Simulation summary

Calculations on gaseous Nb(NtBu)(OH)2⁻ (singlet, anion of: (tert-butylimido)dihydroxoniobium) with ωB97X-D3(BJ) yield a Hirshfeld partial charge on niobium of 0.24 e, a Hirshfeld partial charge of the tert-butylimido (NtBu) ligand of -0.60 e and a q_Hirshfeld per OH ligand of -0.32 e.

With scalar-relativistic r2SCAN, we obtain for an isolated pair of neutral He and Rh atoms (lowest electronic state found) an energy of the highest occupied orbital at an internuclear distance of 0.7 Å of -4.20 eV, an energy of the highest occupied orbital at an internuclear distance of 0.8 Å of -4.16 eV, an energy of the highest occupied orbital at an internuclear distance of 0.9 Å of -4.10 eV, an energy of the highest occupied orbital at an internuclear distance of 1 Å of -5.06 eV, an energy of the highest occupied orbital at an internuclear distance of 1.1 Å of -4.85 eV and an energy of the highest occupied orbital at an internuclear distance of 1.2 Å of -4.64 eV.

Calculations on the [Y(HO₂)₂(H₂O)₅]⁺ cation in water (distorted tricapped trigonal prismatic, singlet, ligand bound by 2 O and 2 OH, protonated at coordinated O ×2; ligand, in any protonation state: peroxide) with B3LYP-D4/C-PCM with no outer waters yield a maximum harmonic frequency ω_max of 3842 cm^-1.

With r2SCAN, we obtain for an O atom (bonded to 1 In and 3 Zn; 3.15 Å from the defect) at interstitial H (charge -1; as H on metal; nearest metals Zn at 1.7 Å, Zn at 1.7 Å, In at 2.6 Å, Zn at 2.8 Å and Zn at 3.0 Å) in amorphous indium zinc oxide with an atomic In:Zn ratio of 1:3 (remark: such values missed their lab check; a learned potential made the glass; usually not the lowest form at this charge; includes a lasting rearrangement of the glass) an electric quadrupole coupling constant C_Q of the O-17 nucleus of -1.95 MHz and a quadrupole asymmetry parameter η of 0.64.

With PBEsol, we obtain for the band of the skeletal bend at Hf bonded to F and six O (mixed with the Hf-O stretch of OH bonded to two Hf; skeletal bend at OH bonded to two Hf; the 4th highest in wavenumber of 4 such; one mode per cell) at the reacting site after the step O-H* + WF6 → O-WF5* + HF on hydroxylated m-HfO₂(-111) surface (OH coverage: 2.3 nm⁻² terminal, 2.3 nm⁻² bridging) (supercell cross-section 1.3 nm²) (remark: such values missed their lab check in r2SCAN+rVV10; the product may have lower forms; less sure, as it couples to atoms that were held) a harmonic normal-mode frequency of 434 cm^-1.

Calculations on the reaction Mo((CH3)3CN)* → Mo* + (CH3)3CN* on Si-terminated Mo5Si3(110) with harmonic transition-state theory on r2SCAN+rVV10//rev-vdW-DF2 (remark: the same calculation in rev-vdW-DF2 missed its lab check on barriers; the saddle has no imaginary mode on a rigid slab) yield a log10 kf(200 °C) in s⁻¹ of -4.7, a log10 kf(300 °C) in s⁻¹ of -1.7, a log10 kf(400 °C) in s⁻¹ of 0.4 and a log10 of the reverse rate constant in s⁻¹ at 300 °C, per site at unit coverages of 2.5.

Calculations on La migration by the interstitial mechanism in monoclinic ZrO2 (P21/c) (path: the lowest for long-range travel along one line, charge +3) with r2SCAN (remark: not checked against measurements) yield a migration energy ΔEm of 1.90 eV.

Calculations on an In atom (bonded to 5 O; 2.82 Å from the defect) at interstitial H (charge -1; as a hydroxyl; nearest metals In at 2.6 Å, In at 2.7 Å, In at 2.8 Å, In at 2.9 Å and In at 3.0 Å) in In₂O₃ with an amorphous structure with LAK on r2SCAN geometries (remark: such values missed their lab check, which had only other elements; a learned potential made the glass; metals trap two of the electrons, and in HSE06 such forms are almost never as stable as charge +1; includes a lasting rearrangement of the glass) yield a ¹¹⁵In quadrupolar coupling constant C_Q of 208 MHz.

Calculations on the gas-phase reaction HfCl4(thf) → HfCl4 + THF (thf: tetrahydrofuran) with a collision-limit estimate on r2SCAN-D4//PBE0-D3(BJ) (remark: not checked against measurements) yield an upper limit of log10 k∞ (k∞ in s⁻¹) at 200 °C of 8.7, an upper limit of log10 k∞ (k∞ in s⁻¹) at 300 °C of 10.4 and an upper limit of log10 k∞ (k∞ in s⁻¹) at 400 °C of 11.5.

With LAK on r2SCAN geometries, we obtain for an O atom (neighbours Ga at 1.81 Å (which has 4 O), Ga at 1.96 Å (5 O), Ga at 2.01 Å (4 O); 2.83 Å from the defect) at an O vacancy holding two H (charge +1; as one H on metal and a hydroxyl; the missing O was bonded to 3 Ga; nearest metals Ga at 1.9 Å, Ga at 1.9 Å, Ga at 2.5 Å, Ga at 3.3 Å and Ga at 3.5 Å) in Ga₂O₃ with an amorphous structure (remark: not checked against measurements; a learned potential made the glass; this form is never the stable one in HSE06) a ¹⁷O isotropic hyperfine coupling constant of -102 MHz, a ¹⁷O hyperfine coupling Axx (smallest-magnitude principal value) of -88.0 MHz, a ¹⁷O hyperfine principal value (intermediate in magnitude) of -89.0 MHz and a largest-magnitude principal value of the ¹⁷O hyperfine tensor of -128 MHz.

With HSE06 on r2SCAN geometries, we obtain for an O atom (bonded to 2 In and 1 Zn at 1.90 to 2.05 Å) in non-crystalline In–Ga–Zn oxide with [In]:[Ga]:[Zn] = 3:1:2 (defect-free quenched configuration #5) (remark: such values missed their lab check; a learned potential made the glass) an electric quadrupole coupling constant C_Q of the O-17 nucleus of 5.89 MHz.

Calculations on interstitial fluorine in amorphous indium zinc oxide (In:Zn = 1:5) (at a site where it rests at charge -1 as a fluoride ion, with F bonded to Zn at 2.03 Å, Zn at 2.13 Å, Zn at 2.46 Å, Zn at 2.47 Å, In at 2.63 Å, Fermi level at the conduction band minimum, against ½F2) with HISS (remark: a learned potential made the glass; not checked against measurements; one site in one model; includes a lasting rearrangement of the glass) yield a defect formation energy, q = -1 of -3.12 eV.

Calculations on the reaction O-H* + Ru(EtCp)2 → O-Ru(EtCp)* + EtCpH (Ru(EtCp)2 = bis(ethylcyclopentadienyl)ruthenium) at a full inhibitor layer of bis(dimethylamino)dimethylsilane (bound by SiMe2(NMe2)2 + H* → SiC4H12N* + C2H7N; 2.0 per nm²), less one molecule per cell, on β-Si3N4(0001) with 6.0 OH and 6.0 NH per nm² (1.50 nm² cell, gas at 10 Pa) with transition-state theory on r2SCAN+rVV10 (remark: not checked against measurements; from a constrained structure, not a true saddle; the slab has a lower form; with estimated vibrations) yield an Arrhenius Ea of the reaction from the adsorbed state at 250 °C of 1.44 eV, a log10 A (s⁻¹), reaction from the adsorbed state, 250 °C of 13.2, a log10 of the forward rate constant from the adsorbed state (s⁻¹) at 250 °C of -0.7 and a log10 of the reactive uptake coefficient at 250 °C of -17.0.

With r2SCAN, we obtain for B-substituted wurtzite GaN (4.17% cation-site substitution) ((0001) film, in-plane biaxial strain 0%, a single quasi-random Ga₄₆B₂N₄₈ configuration) (remark: the same calculation in r2SCAN+rVV10 missed its lab check) an ε∞ (E ⊥ c) of 5.37 and an ion-clamped dielectric constant parallel to c of 5.54.

With r2SCAN, we obtain for Si at the coincidence interface of Cu(111) with N-terminated TiN(111) (most stable site, one solute atom per 0.66 nm², matched at 4:3 surface cells, rotated by 30°, TiN strained by -2.4% and -2.4%) (remark: an idealized interface, with no sites tried inside the TiN) a shortest Si-N distance from the solute of 1.76 angstrom, a Bader charge on the Si solute atom of 0.88 e and an atomic volume of the Si solute (Voronoi) of 10.2 Å3.

Calculations on an O atom (bonded to 2 In and 1 Ga at 1.94 to 2.14 Å) in non-crystalline In–Ga–Zn oxide with [In]:[Ga]:[Zn] = 2:2:1 (defect-free quenched configuration #4) with r2SCAN with semicore states (remark: such values missed their lab check; a learned potential made the glass) yield an electric quadrupole coupling constant C_Q of the O-17 nucleus of 4.81 MHz.

Calculations on B20 CoSi (P213) (averaged over orientations, single crystal with fully diffuse surfaces) with PBEsol + a Boltzmann size-effect model (remark: not checked against measurements; its bulk resistivity comes from a calculation that missed its lab check; leaves out conduction by topological surface states) yield a 295 K resistivity of a 5 nm-thick film of 182 μΩ·cm, a 295 K resistivity of a 10 nm-thick film of 131 μΩ·cm, a 295 K resistivity of a 20 nm-thick film of 101 μΩ·cm and a 295 K resistivity of a 50 nm-thick film of 80.0 μΩ·cm.

With LDA, we obtain for Co substituting for Al at the Σ3 (112)[1-10] symmetric tilt grain boundary in CsCl-type NiAl (2.49 solute atoms per nm²) a m_Co, magnetic moment of the Co solute of 0.93 μ_B.

Calculations on the gas-phase reaction CrO2(NMe2)2 → CrO2(NMe2) + NMe2 with PBE0-D3(BJ) yield a d_reactant(Cr-N), leaving ligand of 1.799 angstrom, a summed Wiberg-Mayer bond order to the departing ligand of 0.93, a relaxed force constant of the bond that breaks of 384 N/m, a net Bader charge on the leaving group in the reactant of -0.28 e and a non-ZPE-corrected dissociation energy to fragments in their unrelaxed geometries of 267 kJ/mol.

Calculations on an O atom (bonded to 3 Ga; 1.70 Å from the defect) at interstitial H (charge -1; as a hydroxyl; nearest metals Ga at 2.4 Å, In at 2.4 Å, Ga at 2.6 Å, Ga at 2.7 Å and Ga at 3.3 Å) in non-crystalline In–Ga–Zn oxide with [In]:[Ga]:[Zn] = 1:4:1 with r2SCAN (remark: such values missed their lab check; a learned potential made the glass; metals trap two of the electrons, and in HSE06 such forms are almost never as stable as charge +1; includes a lasting rearrangement of the glass; the sign means little, as η is near 1) yield an electric quadrupole coupling constant C_Q of the O-17 nucleus of 2.46 MHz and a quadrupole asymmetry parameter η of 0.96.

Calculations on Hf on Al's site in α-Al2O3 (R-3c) (charge -1, atom: O with 3 Al at 1.85 to 1.99 Å and 1 Hf at 2.22 Å, 2.2 Å from the defect) with PBEsol ΔSCF on r2SCAN geometries (remark: such values missed their lab check) yield a ΔBE(O 1s) vs. defect-free bulk of -0.50 eV.

Calculations on SrHfO₃ perovskite (Pnma, fully optimized at zero pressure) with r2SCAN+rVV10 (remark: not checked against measurements) yield a mean bond distance around Sr of 2.687 angstrom, an effective coordination number of Sr of 8.2, a mean bond distance around Hf of 2.078 angstrom and an effective coordination number of Hf of 6.

Calculations on the aqueous HO₂⁻ etch step that breaks the Si-O bond of the SiO₂ model cluster SiF₃-OSiH₃ but not the etchant's O-O bond (plus 3 explicit H2O, etchant conc. 1 M, proceeding associatively) with PBE0-D3(BJ)/SMD//B3LYP-D4 (remark: this method missed its lab check) yield a Gibbs free energy of the fourth transition state (3 H transfers) relative to the separated reactants at 25 °C of -6.4 kJ/mol, a free energy ΔG of the fourth reaction intermediate referenced to infinitely separated reactants (adduct, 25 °C) of -16.7 kJ/mol and a product-complex free energy at 25 °C, referenced to the free reactants of -41.7 kJ/mol.

With PBEsol, we obtain for Si+Sn co-substituted HfO₂ with the tetragonal P42/nmc structure (cation-site fractions: 3.12% Si, 3.12% Sn) (zero external stress, random alloy modelled by one Hf₃₀SiSnO₆₄ SQS) (remark: not checked against measurements; the tetragonal cell is distorted, and is tetragonal only on average) a minimum pseudocubic lattice parameter of 5.043 angstrom, an intermediate pseudocubic lattice constant of 5.060 angstrom and a pseudocubic long-axis length of 5.186 angstrom.